DFT results

[DFT (r2SCAN)] Sc3S2 (space group R-3m), +2.25% shear strain between [11-20] and [0001] (remark: without LO-TO splitting): highest zone-center phonon frequency = 340 cm⁻¹
[DFT (r2SCAN)] GaAl3N3P (space group Amm2) (remark: without LO-TO splitting): highest zone-center phonon frequency = 604 cm⁻¹
[DFT (PBEsol)] α-Ti, +1.5% (10-10) biaxial strain, out-of-plane dimension fixed: electron-phonon coupling constant λ = 0.608, electrons' mean free path at 300 K = 2.530 nm [measured: unstrained Ti (P63/mmc): electron–phonon coupling constant = 0.38 (by McMillan's formula, from Tc and Debye temperature, mu* = 0.13)]
[MACE-MPA-0 (machine-learned potential)] LaTaN2O (space group Ima2): lowest optical phonon at the zone centre (negative if imaginary) = 64.58 cm⁻¹
[DD-RSH-CAM] Ca2SeH2 (space group I4/mmm): computed band gap = 3.55 eV
[PET-OMat-S (machine-learned potential)] Zr3N2 (space group R-3m): volume = 14.6 Å³ per atom
[DFT (r2SCAN)] Sc2PdRh (space group P4/mmm): computed band gap = 0.00 eV
[DFT (r2SCAN)] AuInS2 (space group R-3m), uniaxial strain ε = +1% along [0001]: computed smallest direct gap = 1.361 eV
[hybrid DFT (HSE06)] TiNbVW (space group F-43m), at 6 GPa (remark: without LO-TO splitting): highest zone-center phonon frequency = 241 cm⁻¹
[DFT (PBEsol)] Zr2RuIn (space group P4/mmm): bulk modulus = 127 GPa
[DFT (r2SCAN)] AcAgOSe (space group P4/nmm), +0.5% biaxial strain in the (110) plane: lattice constant a = 4.245 Å, lattice constant c = 9.555 Å, density = 8.291 g/cm³, mean distance to the nearest neighbour = 2.628 Å, shortest distance from Ag to its first shell of neighbours = 2.778 Å, longest distance from Ag to its first shell of neighbours = 3.015 Å
[DFT (r2SCAN)] Fe4Pd3Pt (space group C222): formation energy = -0.14 eV per atom
[DFT (r2SCAN)] HfZr2PbO8 (space group I-42m) (remark: doubtful: the cell and its end members may not have kept one structure): energy of mixing from Zr3PbO8 and Hf3PbO8 in the I-42m structure = -1.014 meV/atom
[DFT (r2SCAN)] Sr2ZnO2Cl2 (space group C2/m) (remark: without LO-TO splitting): highest zone-center phonon frequency = 719 cm⁻¹
[hybrid DFT (HSE06)] ZrSi5C4Ge2 (space group P3m1): density of states within about 0.4 eV of the Fermi level = 0.195 states/eV per atom
[vdW-DF-cx] Na3AgI3Br (space group Pm-3m): shear modulus (Hill average) = 11.20 GPa, Young's modulus (Hill average) = 28.96 GPa, elastic constant C11 = 48.11 GPa, elastic constant C12 = 10.88 GPa, elastic constant C44 = 7.87 GPa
[DFT (PBEsol)] BaZnOPo (space group P63mc): bulk modulus = 44 GPa
[hybrid DFT (HSE06)] HfNi6Al (space group P4/mmm): formation energy = -0.44 eV per atom
[DFT (r2SCAN)] TiNbMn2 (space group P4/mmm): volume = 13.7 Å³ per atom
[DFT (r2SCAN)] Sn4GeSe6 (space group C2/m): formation energy = -0.35 eV per atom
[DFT-LDA] CsBC (space group P-6m2): lowest optical phonon at the zone centre (negative if imaginary) = 125.2 cm⁻¹
[DFT (PBEsol)] InPO4 (space group I-4): mean electron effective mass = 0.61 electron masses
[DFT (PBEsol)] TaTiZnGa (space group I-4m2): bulk modulus = 152 GPa
[r²SCAN+D3(BJ)] Cd4MgS4Se (space group R3m), +0.8% biaxial strain in the (11-20) plane: volume = 25.3 Å³ per atom
[DFT (PBEsol)] ZrSSe (space group Pnma): volume = 20.9 Å³ per atom
[DFT-LDA] IrRh2Zn (space group Cmmm): computed band gap = 0.00 eV
[AM05] Cu3Te2 (space group P4mm): density of states within about 0.2 eV of the Fermi level = 0.385 states/eV per atom
[DFT (PBEsol)] Li2TlAsO4 (space group I-42m): elastic constant C13 = 41.64 GPa, elastic constant C33 = 78.54 GPa, elastic constant C44 = 9.23 GPa, Poisson's ratio (Hill average) = 0.374, longitudinal speed of sound in a polycrystal = 3.823 km/s, transverse speed of sound in a polycrystal = 1.717 km/s
[HSE03] In4LaY (space group F-43m): Poisson's ratio (Hill average) = 0.288, longitudinal speed of sound in a polycrystal = 3.741 km/s, transverse speed of sound in a polycrystal = 2.042 km/s, elastic Debye temperature = 227.8 K
[vdW-DF3-opt1] CaMgO2 (space group P4/nmm): volume = 12.6 Å³ per atom
[M08-SO] Cs2RbAlCl6 (space group Fm-3m): computed smallest direct gap = 8.111 eV
[vdW-DF2] Hg4SeTe3 (space group P3m1): computed band gap = 0.00 eV